Calculated properties

Within r2SCAN, Ga3N4Sc (Cm) is found to have a formation energy from the elements of -0.9 eV atom⁻¹.